First-principles data

r2SCAN gives AuCuPd2Sn2 (space group P-3m1) (at 7.5 GPa) an average DOS within approximately ±0.2 eV of the Fermi level of 0.239 states/eV per atom.
LDA gives Re2S3Te (space group P3m1) an average DOS within approximately ±0.2 eV of the Fermi level of 0.822 states/eV per atom and a maximum spin magnetic moment on a single atom of 0.000 μ_B.
PBEsol predicts that CoCu5Ni4 (space group P-6m2) (at 20 GPa) (remark: doubtful) has an average DOS within approximately ±0.2 eV of the Fermi level of 0.841 states/eV per atom and a maximum spin magnetic moment on a single atom of 1.417 μ_B.
vdW-DF-C09 predicts that Hf2S3Se (space group P3m1) (remark: doubtful) has an average DOS within approximately ±0.2 eV of the Fermi level of 0.139 states/eV per atom.
PBEsol predicts that zirconium monoarsenide (space group Fm-3m) has an average DOS within approximately ±0.2 eV of the Fermi level of 0.493 states/eV per atom, an average Fermi velocity of 7.401 10⁵ m/s, a shear modulus (VRH average) of 67.46 GPa, a Young's modulus (Voigt–Reuss–Hill average) of 172.5 GPa, a second-order elastic constant C11 of 331.7 GPa and a second-order elastic constant C12 of 28.77 GPa.
WC gives N5Nb3Zr2 (space group R-3m) an average DOS within approximately ±0.2 eV of the Fermi level of 0.415 states/eV per atom.
PBEsol predicts that a two-dimensional crystal of Fe2STe (+4.8% in-plane uniaxial strain perpendicular to the shortest lattice vector) has an average DOS within approximately ±0.2 eV of the Fermi level of 0.668 states/eV per atom.
AM05+SOC predicts that PdNiSi (space group P3m1) has an average DOS within approximately ±0.2 eV of the Fermi level of 0.494 states/eV per atom.
PBEsol gives AlCo2Ni (space group Pmmm) (lattice fixed to that of Co2PtAl) an average DOS within approximately ±0.2 eV of the Fermi level of 1.454 states/eV per atom, an average Fermi velocity of 1.849 10⁵ m/s, a spin polarization near EF of -73.32 %, a maximum spin magnetic moment on a single atom of 1.243 μ_B, a polarization-averaged intraband plasma energy of 4.850 eV and a direction-averaged resistivity scaling figure of merit (ρ0λ) of 8.107 10⁻¹⁶ Ω m².
PBEsol gives Mo2W (space group P-3m1) (under biaxial strain of +1% in the (0001) plane) an average DOS within approximately ±0.2 eV of the Fermi level of 0.571 states/eV per atom, an average Fermi velocity of 7.397 10⁵ m/s, a total energy per atom referenced to zero strain of 4.031 meV per atom and a mean in-plane stress (negative in compression) of 4.489 GPa.
PBE gives rock salt titanium mononitride (space group Fm-3m) an average DOS within approximately ±0.2 eV of the Fermi level of 0.426 states/eV per atom, an average Fermi velocity of 7.016 10⁵ m/s, a shear modulus (VRH average) of 186.9 GPa, a Young's modulus (Voigt–Reuss–Hill average) of 458.6 GPa, a second-order elastic constant C11 of 584.4 GPa and a second-order elastic constant C12 of 127.2 GPa. When it is measured, the shear modulus is 173 GPa (Brillouin scattering), the Young's modulus is 440 GPa, the C11 is 625 GPa (cubic) and the C12 is 165 GPa (cubic).
PBE predicts that N3RuTaZr (space group P-6) has an average DOS within approximately ±0.2 eV of the Fermi level of 0.590 states/eV per atom.